Simulation summary

optB88-vdW run on monoclinic SbNSe in P2₁/c, under biaxial strain of +2% in the (001) plane finished: electron band mass = 0.64 mₑ
PBEsol run on orthorhombic GaIn₅P₃Sb₃ in Pmm2, at the lattice parameters of In₅GaAs₃Sb₃ (remark: doubtful) finished: extinction coefficient at 589 nm = 1.475